compound	space group	theory	maximum PM-phase persistent d-shell moment [μB]	largest equal-time local magnetic moment of any d shell [μB]
La₂Co₂O₅	Pbam, no. 55	PBEsol+DMFT	2.779	2.831